DFT results

GGA-PBEsol predicts that the hcp Ru(0001) / 2 atomic planes of bcc Mo(110) / hcp Ru(0001) junction (listed from the bottom up, matched at 15:14:15 surface cells, strained by up to 1.8%, each crystal's close-packed rows turned from the last one's by 11° then 11°) (remark: the same calculation in r2SCAN missed its lab check; an idealized interface) has a Mo/upper Ru interface work of adhesion of 5.22 J/m2.
RPBE gives the Mo-terminated A15 Mo3Al(001) / 7 atomic planes of Ta-terminated rock-salt TaN(111) / Mo-terminated A15 Mo3Al(001) junction (bottom-to-top order, 5:15:5 commensurate interface supercell (surface cells per layer), max. strain 2.1%, layer-to-layer twist of close-packed rows 13°, then 13°) (remark: the same calculation in r2SCAN missed its lab check; an idealized interface; a lower structure may exist) a work of adhesion, TaN and upper Mo3Al of 3.68 J/m2.
GGA-PBEsol predicts that the bcc Ta(110) / bcc W(110) junction (lowest layer listed first, strain within 2.1%, close-packed rows parallel) (remark: the same calculation in r2SCAN missed its lab check; an idealized interface) has an adhesion work of W atop Ta of 6.59 J/m2.
RPBE predicts that the bcc Mo(110) / C11b MoSi2(110) junction (bottom-up sequence, lattice matching 10:4 (surface cells), largest strain 0.7%, in-plane rotation of close-packed rows 4° per successive crystal) (remark: the same calculation in r2SCAN missed its lab check; an idealized interface) has a W_a for MoSi2 over Mo of 3.72 J/m2.